First-principles data

r²SCAN+U gives monoclinic B2Ba2NiO6 [C2/m, no. 12] (at 300 kelvin) a frequency below which phonons contribute 50% of κ_L in 100 nm grains of 69 cm^-1 and a frequency below which phonons contribute 90% of κ_L in 100 nm grains of 212 cm^-1.
r2SCAN gives monoclinic Ba2H10Mg3 [C2/m, no. 12] (at 600 kelvin) a frequency below which phonons contribute 50% of κ_L in 100 nm grains of 53 cm^-1 and a frequency below which phonons contribute 90% of κ_L in 100 nm grains of 352 cm^-1.
r²SCAN+rVV10 predicts that Au2SnF8 [P-1] (at 300 K) has a frequency below which phonons contribute 50% of κ_L in 100 nm grains of 43 cm^-1 and a frequency below which phonons contribute 90% of κ_L in 100 nm grains of 229 cm^-1.
r²SCAN+rVV10 gives hexagonal As2Ba2Mg2O [P63/mmc, no. 194] (at 600 kelvin) a frequency below which phonons contribute 50% of κ_L in 100 nm grains of 61 cm^-1 and a frequency below which phonons contribute 90% of κ_L in 100 nm grains of 132 cm^-1.
r²SCAN+rVV10 gives rhombohedral beryllium telluride [R-3m, no. 166] (at 300 kelvin) a frequency below which phonons contribute 50% of κ_L in 100 nm grains of 72 cm^-1 and a frequency below which phonons contribute 90% of κ_L in 100 nm grains of 110 cm^-1.
r²SCAN+U predicts that Ba2Mn2O5 [Pbam] (at 600 K) has a frequency below which phonons contribute 50% of κ_L in 100 nm grains of 74 cm^-1 and a frequency below which phonons contribute 90% of κ_L in 100 nm grains of 264 cm^-1.
r²SCAN+rVV10 gives monoclinic ordered BaTe0.5Se2.5 [Cm, no. 8] (at 300 kelvin) a frequency below which phonons contribute 50% of κ_L in 100 nm grains of 35 cm^-1 and a frequency below which phonons contribute 90% of κ_L in 100 nm grains of 77 cm^-1.
r2SCAN predicts that tetragonal BLiSi2 [P42/nmc, no. 137] (at 300 kelvin) has a frequency below which phonons contribute 50% of κ_L in 100 nm grains of 132 cm^-1 and a frequency below which phonons contribute 90% of κ_L in 100 nm grains of 250 cm^-1.
r²SCAN+rVV10 gives CuAlCr4Te8 [F-43m] (at 300 K) a frequency below which phonons contribute 50% of κ_L in 100 nm grains of 52 cm^-1 and a frequency below which phonons contribute 90% of κ_L in 100 nm grains of 93 cm^-1.
r2SCAN gives PtSnS [Pca21] (at 300 K) a frequency below which phonons contribute 50% of κ_L in 100 nm grains of 69 cm^-1 and a frequency below which phonons contribute 90% of κ_L in 100 nm grains of 112 cm^-1.
r2SCAN predicts that orthorhombic CaGd2O4 [Pnma, no. 62] (at 300 kelvin) has a frequency below which phonons contribute 50% of κ_L in 100 nm grains of 78 cm^-1 and a frequency below which phonons contribute 90% of κ_L in 100 nm grains of 230 cm^-1.
r²SCAN+U predicts that ordered inverse spinel Mg2MnO4 (at 300 kelvin) has a frequency below which phonons contribute 50% of κ_L in 100 nm grains of 120 cm^-1 and a frequency below which phonons contribute 90% of κ_L in 100 nm grains of 279 cm^-1.